Simulation summary

Within RPBE on rescaled r2SCAN geometries, bromine trapped by the aluminum vacancy in cubic IrAl (Pm-3m) (remark: not checked against measurements; the real crystal is probably full of vacancies, unlike this ideal one; the small cell strains the interstitial, raising its energy) is found to have a log10 of the vacancies per host atom needed to trap half of the Br (100 °C) of -68.4, a log10 of the vacancies per host atom needed to trap half of the Br (400 °C) of -37.8 and a log10 of the vacancies per host atom needed to trap half of the Br (800 °C) of -23.5. Within RPBE on rescaled r2SCAN geometries, bromine trapped by the tantalum vacancy in hexagonal TaN (P-62m) (lowest-energy Ta site) (remark: not checked against measurements; the small cell strains the interstitial, raising its energy; includes the vacancy's move to another kind of site) is found to have a log10 of the vacancies per host atom needed to trap half of the Br (100 °C) of -61.6, a log10 of the vacancies per host atom needed to trap half of the Br (400 °C) of -34.4 and a log10 of the vacancies per host atom needed to trap half of the Br (800 °C) of -21.8. Br trapped at a vacancy of Al in Al3Sc (Pm-3m) was studied in RPBE on rescaled r2SCAN geometries (remark: not checked against measurements), where its log10 of the vacancies per host atom needed to trap half of the Br (100 °C) equals -46.5, its log10 of the vacancies per host atom needed to trap half of the Br (400 °C) equals -25.8 and its log10 of the vacancies per host atom needed to trap half of the Br (800 °C) equals -16.2. Bromine trapped by the cobalt vacancy in cubic CoAl (Pm-3m) was studied in r2SCAN+rVV10 on rescaled r2SCAN geometries (remark: not checked against measurements; run without spin, though r2SCAN would give the crystal moments; the small cell strains the interstitial, raising its energy), where its log10 of the vacancies per host atom needed to trap half of the Br (100 °C) equals -74.5, its log10 of the vacancies per host atom needed to trap half of the Br (400 °C) equals -41.3 and its log10 of the vacancies per host atom needed to trap half of the Br (800 °C) equals -25.9. Within PBEsol on rescaled r2SCAN geometries, bromine trapped by the nitrogen vacancy in orthorhombic MoN (Pnma) (remark: not checked against measurements; the small cell strains the interstitial, raising its energy) is found to have a log10 of the vacancies per host atom needed to trap half of the Br (100 °C) of -54.4, a log10 of the vacancies per host atom needed to trap half of the Br (400 °C) of -30.1 and a log10 of the vacancies per host atom needed to trap half of the Br (800 °C) of -18.9.